Crystal  Space group  System  Functional  Remark  Result
diamond cubic Si  Fd-3m  N on Si's site next to interstitial N, charge 0, C2 symmetry, local vibrational mode: the highest of 4, shared by the defect's N and N  r2SCAN  -  kinetic energy distribution (KED) fraction for one of the two N atoms in the defect 0.43; fraction of the mode's kinetic energy on the other of the two defect N atoms 0.42; kinetic energy fraction of the mode localized on the larger contributor of the 2 Si neighbors at 1.79 Å from the defect N 0.06; kinetic energy fraction of the mode localized on the smaller contributor of the 2 Si neighbors at 1.79 Å from the defect N 0.06; kinetic energy fraction of the mode localized on a Si neighbor at 1.77 Å from the defect N 0.03; angle between ⟨110⟩ and the displacement of one of the two N atoms in the defect 18 °
amorphous HfO2 with 6.7 OH per nm²  -  reaction [C4H9S]* + HfI4 → I* + [C4H9S]HfI3 at a full inhibitor layer of butanethiol (bound by BuSH + OH* → C4H9S* + H2O; 3.3 per nm²), less one molecule per cell,, 1.19 nm² cell, gas at 10 Pa  transition-state theory on optB88-vdW//r2SCAN+rVV10  not checked against measurements; from a constrained structure, not a true saddle; one patch of a glass that a learned potential made; with estimated vibrations  lg(k/s⁻¹) for the reaction starting from the adsorbed state, 250 °C 11.0
α-cristobalite SiO2(101) with 4.9 single silanols per nm²  -  C atom (in C9H17HfN2O3; bonded to H, 2 C and Hf) of the adsorbed product of the step O-Hf(C5H5)(NMe2)2* + O3 → O-Hf(NMe2)2(C5H5O3)* (earlier: HfCp(NMe2)3 binds at O-H and loses NMe2 as HNMe2), coverage 0.61 per nm²  HSE06 ΔSCF on r2SCAN+rVV10 geometries  its lab check passed, but had no case like this; the product may have lower forms  C 1s binding energy (referenced to the vacuum level of the adsorbate-free surface, calibrated to one measured line) 289.09 eV
low-density amorphous InGaZnO4 (5.24 g/cm³)  -  In atom (bonded to 5 O; 3.74 Å from the defect) at an O vacancy holding one H (charge +1; as H on metal; the missing O was bonded to 1 In, 1 Ga and 1 Zn; nearest metals Ga at 1.5 Å, Zn at 2.4 Å, In at 3.3 Å, Zn at 3.4 Å and Zn at 3.4 Å)  LAK on r2SCAN geometries  such values missed their lab check, which had only other elements; a learned potential made the glass  ¹¹⁵In nuclear quadrupole coupling constant (C_Q) 213 MHz
bare InP(110) surface  -  surface In atom (bonded to 3 P, and to N of the adsorbate; 0.1 Å below the adsorbate-free surface's top heavy atom) beside the adsorbed product of the step SiMe3(NMe2) → SiMe3* + NMe2*, at a coverage of 0.68/nm²  r2SCAN ΔSCF on r2SCAN+rVV10 geometries  its lab check passed, but had no case like this; the product may have lower forms  In 3d5/2 core-level shift with respect to the substrate line -0.42 eV; initial-state contribution to the In 3d5/2 core-level shift relative to the substrate peak -0.68 eV; screening component of the substrate-referenced indium 3d5/2 binding-energy shift 0.26 eV
CH3CH(CH3)NH2(ads) on Rh(111)  -  -  detailed balance with unit sticking on r2SCAN+rVV10//rev-vdW-DF2  the same calculation in rev-vdW-DF2 missed its lab check on binding energies; the slab's lower magnetic state isn't used  log10 of the rate constant for desorption in s⁻¹ at 200 °C 0.4; log10 of the rate constant for desorption in s⁻¹ at 300 °C 3.2; log10 of the rate constant for desorption in s⁻¹ at 400 °C 5.2
isolated slab with 6 metal-atom layers built from bulk ferroelectric Pca21 ZrO2 in the (001) orientation  -  c as the polar axis, each termination takes up 1 NH3 per cell of area 27 Å², terminations named for their as-cleaved polarity  PBEsol on r2SCAN+rVV10 geometries  not checked against measurements  relative energy of the parent bulk polymorph, referenced to bulk monoclinic P21/c 52.3 meV per cation
Cu diffusion along the Σ3 (111)[1-10] symmetric tilt grain boundary in fcc Al  -  -  PBEsol  the same calculation in r2SCAN missed its lab check  ΔE for moving the solute from its most stable bulk Al site to the segregation site (negative = downhill) 0.01 eV
N2H4* → NH2NH* + H* on Ir(111) already carrying 13.6 × 10¹⁴ F adatoms/cm²  -  lateral cell area: 1.03 nm²  r2SCAN+rVV10//rev-vdW-DF2  the same calculation in rev-vdW-DF2 missed its lab check on clean surfaces' barriers  activation barrier relative to the adsorbed reactant 2.51 eV; reverse activation energy relative to the separately adsorbed products 1.17 eV; ETS(covered) − ETS(clean), both relative to the gas phase -1.29 eV
gas-phase reaction Hf(NMe2)3(iPr-amd) → Hf(NMe2)3 + iPr-amd  -  iPr-amd: N,N'-diisopropylacetamidinato  PBE0-D3(BJ)  -  minimum Hf-N distance to the leaving ligand in the reactant 2.206 Å; longest hafnium-nitrogen distance to the departing ligand in the reactant 2.306 Å; summed Wiberg-Mayer bond order to the departing ligand 0.96; Bader fragment charge of the leaving ligand before dissociation -0.67 e; electronic dissociation energy with fragments kept at their geometries in the reactant 540 kJ mol⁻¹
vacant O site in amorphous In–Ga–Zn oxide (In:Ga:Zn = 1:3:6)  -  154-atom model no. 1  HSE06 (relaxed in HSE06) + transition-state theory with r2SCAN prefactors  a learned potential made the glass; not checked against measurements  log D (base 10, D in cm²/s) for the +2 charge state at 100 °C -22.9; log D (base 10, D in cm²/s) for the +2 charge state at 200 °C -18.1; log D (base 10, D in cm²/s) for the +2 charge state at 300 °C -15.0; log D (base 10, D in cm²/s) for the +2 charge state at 400 °C -12.9
coincidence interface of Cu(111) with C-terminated 3C-SiC(-1-1-1)  -  near-coincidence 13:9 cell, rotated through 13.9°, SiC layer under -1.4% and -1.4% in-plane strain  RPBE  not checked against measurements; an idealized interface  energy per unit area to cleave the Cu just behind its interfacial layer 2.48 J/m^2
gas-phase reaction RhCp(CO)(py) → RhCp(CO) + pyridine  -  py: pyridine  a collision-limit estimate on CCSD(T)//PBE0-D3(BJ)  not checked against measurements; a ground state's spin is unsure  maximum possible log10 k∞ at 200 °C, k∞ in s⁻¹ 1.3; maximum possible log10 k∞ at 300 °C, k∞ in s⁻¹ 4.3; maximum possible log10 k∞ at 400 °C, k∞ in s⁻¹ 6.5
hydroxyl-terminated α-Al2O3(0001) at a bridging OH coverage of 15.3 nm⁻²  -  Cl atom (bonded to Al; accepting 2 H bonds from O) of intact adsorbed AlMe2Cl, at a coverage of 0.73/nm²  r2SCAN+rVV10  -  length of the Cl–Al bond 2.23 Å; shortest H···acceptor distance among hydrogen bonds accepted from O 2.23 Å; z − z(top heavy atom of the adsorbate-free surface) 2.7 Å
bare TiN(100)  -  reaction [C5H7O2]* + Ru(C6H6)(chd) → [C5H7O2]Ru(C6H6)* + chd (Ru(C6H6)(chd) = (benzene)(1,3-cyclohexadiene)ruthenium) at a full inhibitor layer of acetylacetone (enol) (bound by Hacac → C5H7O2* + ½ H2; 3.4 per nm²), 1.78 nm² cell, gas at 10 Pa  transition-state theory on rev-vdW-DF2//r2SCAN+rVV10  not checked against measurements; from a constrained structure, not a true saddle; its electronic state is in doubt; with estimated vibrations  Arrhenius activation energy of the surface reaction starting from the adsorbed state at 250 °C 5.47 eV; lg(k/s⁻¹) for the reaction starting from the adsorbed state, 250 °C -39.7
second transition state in the aqueous cleavage of the Si-O bond of Si(OH)2F-OSi(OH)3 (a cluster model of SiO2) by acid hydrolysis with H3O⁺  -  3 further explicit waters, etchant at 1 mol/L, associative path; at this point: H transfer  ωB97M-V/SMD//B3LYP-D4  -  Wiberg bond index (WBI) for the Si-O bond to the departing group 0.57; net atomic charge of the silicon centre from intrinsic atomic orbitals 1.95 e; IAO atomic charge on the departing O atom -1.04 e
polar o-ZrO2 with 6.25% of the cations replaced by Ti  -  ε = +2% (biaxial), (111) film, Zr30Ti2O64 SQS supercell, uniform P reversal, spacer and polar layers trading places  r2SCAN+rVV10  not checked against measurements  energy barrier for polarization reversal 19.8 meV per formula unit; reaction energy of polarization switching, E_final − E_initial, without dopant rearrangement 0.0 meV per formula unit; half of the polarisation reversal 2P_s along the c-axis 43.0 μC cm⁻²; out-of-plane spontaneous polarisation 24.5 μC cm⁻²
hydrogenated a-SiC containing 42 atom % H (Si40C44H60 supercell)  -  reaction Si-H + H2O → Si-OH + H2 of one molecule with one Si-H bond, at one bond of length 1.49 Å chosen for a low saddle-point energy, nearest-neighbour distances of the attacked Si 1.49 Å (H) and 1.86, 1.90, 1.92 Å (C), leaving H coordinated to 1 Si  r2SCAN on r2SCAN+rVV10 geometries  not checked against measurements; the glass is a bond-switching model  pre-reactive complex energy relative to the separated reactants (free molecule and empty glass) -0.24 eV
a-InZnO (In:Zn = 2:1)  -  In atom (neighbours O at 2.12, 2.14, 2.16 and 2.17 Å; nearest metal In at 3.04 Å; 4.9 Å from the defect) with the most spin in its sphere at an O vacancy holding one H (charge 0; as H on metal; the missing O was bonded to 4 In; nearest metals In at 2.0 Å, In at 2.2 Å, In at 2.2 Å, In at 2.7 Å and Zn at 3.6 Å)  HSE06 on r2SCAN geometries  not checked against measurements; a learned potential made the glass; it may ionize in a larger cell; this method's Ga and In couplings were 30 to 70% too small in two measured radicals; the isotropic part lacks core polarization; this form is never the stable one in HSE06  ¹¹⁵In Fermi contact hyperfine coupling 2239 MHz; smallest-magnitude principal value of the ¹¹⁵In hyperfine tensor 2177 MHz; intermediate-magnitude principal value of the ¹¹⁵In hyperfine tensor 2180 MHz; largest-magnitude principal value of the ¹¹⁵In hyperfine tensor 2359 MHz
conversion of adsorbed Al(CH3)3 and adsorbed TaBr5 into adsorbed Al(CH3)3Br and adsorbed TaBr4 on Al-terminated Al3Ta(110)  -  -  rev-vdW-DF2  this method missed its lab check; close to its periodic image, so may depend on the cell's size; only an estimate, as no saddle converged; further bonds break past the saddle  activation barrier with respect to the separately adsorbed reactants 0.57 eV
amorphous 1:3:2 indium-gallium-zinc oxide  -  O atom (bonded to 3 Ga; 2.85 Å from the defect) at an O vacancy holding one H (charge -1; as H on metal; the missing O was bonded to 3 Ga; nearest metals Ga at 1.4 Å, In at 2.1 Å, Zn at 2.4 Å, Ga at 3.3 Å and Ga at 3.4 Å)  r2SCAN  such values missed their lab check; a learned potential made the glass; metals trap two of the electrons, and in HSE06 such forms are almost never as stable as charge +1  ¹⁷O C_Q 5.57 MHz; asymmetry parameter of the nuclear quadrupole interaction 0.62
NH2 on Mo(110) with 1.8 preadsorbed CH2CHCH2 per nm²  -  lateral cell area: 1.12 nm²  rev-vdW-DF2  -  sum of net atomic Bader charges over the adsorbate -0.53 e; ΔΦ_ads -0.25 eV; wavenumber of the stiffest harmonic adsorbate mode 3390 cm-1
(0001) face of beta-Si3N4 carrying 6.0 OH and 6.0 NH groups per square nanometer  -  etch step (*N)2(*NH)Si(OH) + HF(g) + NH3(g) → (*N)(*NH)SiF(OH) + *NH + NH3(g) (HF breaking the Si-N back bond (to *N), with NH3 as the proton's relay), 1.50 nm² slab model  r2SCAN+rVV10  the saddle covers only a later part of the step; the surface is metastable, as it has a lower form  TS imaginary frequency (lower bound) 250 cm-1
ruthenium metal (Ru)  P63/mmc, no. 194  free-standing 0.7 nm thick (10-10) film, atomic layers: 6, termination: Ru (both surfaces), as-cut outer layer spacing: 0.78 Å  PBEsol on rescaled r2SCAN geometries  functionals differ widely on its moments  density of states at the Fermi level 1.64 states/(eV atom)
Cu2O(100) with 5.6 bridging OH per nm² (a model of copper's native oxide)  -  reaction Ru(EtCp)2 → C14H17Ru* + H* (by C-H scission, and then H2O leaves to the gas; Ru(EtCp)2 = bis(ethylcyclopentadienyl)ruthenium) at a full inhibitor layer of acetylacetone (enol) (bound by Hacac + OH* → C5H7O2* + H2O; 2.8 per nm²), 1.43 nm² cell, gas at 10 Pa  transition-state theory on rev-vdW-DF2//r2SCAN+rVV10  not checked against measurements; with estimated vibrations  Arrhenius activation energy of the surface reaction starting from the adsorbed state at 250 °C 2.83 eV; lg(k/s⁻¹) for the reaction starting from the adsorbed state, 250 °C -13.2; log10(k_−1/s⁻¹) for the reverse step at 250 °C 7.8; Ea for desorption of the gaseous product (Arrhenius, 250 °C) 1.37 eV; 250 °C desorption rate constant of the gaseous product, as log10(k/s⁻¹) 3.2; lg(rf / s⁻¹) per site, reverse reaction excluded, T = 250 °C -23.1
AlN in the amorphous state  -  one Ar atom, passing through the bottleneck of one cell (ring of 5 Al and 5 N), centred 1.44 Å from the nearest atom of the undeformed glass, tightest contact Ar to Al at 2.21 Å  transition-state theory on r2SCAN+rVV10  not checked against measurements; a learned potential made the glass; bonds of the glass change; a lower path may be missing; uncertain by an order of magnitude or more; a real film may be far more permeable  decadic logarithm of the gas permeability coefficient in mol·m⁻¹·s⁻¹·Pa⁻¹ for that cell at infinite dilution and 25 °C -152.0; decadic logarithm of the gas permeability coefficient in mol·m⁻¹·s⁻¹·Pa⁻¹ for that cell at infinite dilution and 200 °C -101.0; decadic logarithm of the gas permeability coefficient in mol·m⁻¹·s⁻¹·Pa⁻¹ for that cell at infinite dilution and 400 °C -75.2
reaction Me-amd* → CH3NC(CH3)NCH2* + H* on Co/Si-terminated CoSi(100)  -  Me-amd: N,N'-dimethylacetamidinate  rev-vdW-DF2  -  C–H distance in the transition state, breaking bond 1.70 Å; rigid-slab imaginary frequency at the first-order saddle point, given as a positive number 603 cm-1; net Bader charge of the adsorbate at the transition state -0.85 e; zero-point vibrational energy correction to the forward reaction barrier -0.15 eV
clean (110) surface of tungsten  -  reaction SiMe2(nOct)(NMe2) → SiMe2(nOct)* + NMe2* (SiMe2(nOct)(NMe2) = (dimethylamino)dimethyl(octyl)silane), slab cell with a surface area of 1.48 nm²  rev-vdW-DF2//r2SCAN+rVV10  not checked against measurements  adsorbed-product state energy with respect to the isolated reactants (with annealing of the surface) -2.95 eV
one Hf atom on free-standing monolayer 1T-PtS2 with one S vacancy in the upper face  -  -  r2SCAN+rVV10  this method missed its lab check  penetration transition-state energy vs. free atom -4.65 eV; energy at the through-sheet saddle point with respect to bulk hafnium 2.04 eV; saddle-point energy for permeation through the sheet, relative to an adatom on the pristine sheet 1.18 eV
gas-phase dissociative electron attachment e⁻ + SnMe3(dmp) → SnMe3 + dmp⁻  -  dmp: 3-dimethylaminopropyl  B2GP-PLYP-D3(BJ)//ωB97X-D3(BJ)  not checked against measurements  Eth (thermochemical, 0 K) 2.98 eV
YAuSn  P63mc  r2SCAN structure  PBEsol  -  resistivity–mean free path product for transport along a, constant-λ approximation 74.7 ×10⁻¹⁶ Ω m²; resistivity–mean free path product for transport along c, constant-λ approximation 137 ×10⁻¹⁶ Ω m²; ratio λ/⟨σ⟩ of mean free path to direction-averaged conductivity (constant λ) 88.1 ×10⁻¹⁶ Ω m²
OH* + * → H* + O* on Si-terminated Mo5Si3(110), with * a surface site  -  -  RPBE//rev-vdW-DF2  not checked against measurements  energy of reaction with all species adsorbed separately -0.58 eV